Computed values

We ran DFT-r2SCAN on monoclinic Cd3Te5Zn2 in No. 8 (remark: doubtful: it includes the strain energy of another functional's geometry) and found that its ΔHf is -0.6 eV per atom. We ran DFT-r2SCAN on tetragonal HfNi2Si2 in No. 139 (ε_[100] = -0.75%, uniaxial) and found that its density of states N(E) averaged over approximately EF ± 0.2 eV is 0.495 states/eV per atom, its strain energy per atom is 0.473 meV per atom and its uniaxial tensile stress (negative in compression) is -1.370 GPa. When orthorhombic bismuth oxysulphide in No. 58 is calculated with DFT-PBEsol, the calculated band gap is 0.8 eV. When chalcopyrite cadmium tin diphosphide in No. 122 (+1% (100) biaxial strain) is calculated with vdW-DF2, the calculated Eg^dir is 0.406 eV. When unstrained CdSnP2 (chalcopyrite, I-42d) is measured, the band gap is 1.17 eV. When CoOF in P41212 (on the lattice of TiOF) is calculated with HSEsol, the calculated band gap is 1.7 eV. When orthorhombic AlGa4InP6 in No. 25 is calculated with vdW-DF (remark: doubtful: it includes the strain energy of another functional's geometry), the ΔHf is -0.4 eV per atom. We ran DFT-r2SCAN on C14 TiCr2 in P63/mmc (at 3 GPa) and found that its a-axis lattice constant is 4.834 Å, its c is 7.746 Å, its density ρ is 6.435 g/cc, its average nearest-neighbor distance is 2.507 Å, its shortest Cr–X distance (X in the first shell) is 2.369 Å and its longest Cr bond length in the first coordination shell is 2.828 Å. In the lab, TiCr2 (hexagonal, P63/mmc) at ambient pressure shows a = 4.932 Å. We ran r2SCAN-L on tetragonal Cl4KTl in No. 88 (+3% (100) biaxial strain) and found that its calculated band gap is 2.6 eV. We ran DFT-HSE06 on tetragonal FeNi in No. 131 (P42/mmc symmetry prior to optimization) and found that its calculated band gap is 0.0 eV. We ran DFT-PBEsol on orthorhombic CoNiRuTa in No. 47 and found that its minimum optical phonon frequency ω_min at the Γ point (imaginary modes negative) is 145.5 1/cm. When rhombohedral Re3S4Te4Zr in No. 160 is calculated with MACE-MPA-0 (machine-learned potential), the ΔHf is -0.6 eV per atom. When orthorhombic BiCdGeP in No. 24 is calculated with DFT-PBEsol, the calculated band gap is 0.0 eV.